Computed values

According to r²SCAN+rVV10, the Wulff shape of cubic (fluorite, Fm-3m) CeO2 (bare, built from the faces (100), (110), (111)) (remark: not checked against measurements) has an area share of the (111) faces of 100 %, an area share of the (100) faces of 0.0 % and an area share of the (110) faces of 0.0 %.